Calculations on N at the Σ11 (332)[1-10] symmetric tilt grain boundary in fcc Cu (one solute atom per 1.20 nm²) with r2SCAN (remark: this method missed its lab check) yield an E_seg,min (from a bulk Cu interstitial site, negative if bound) of -0.72 eV.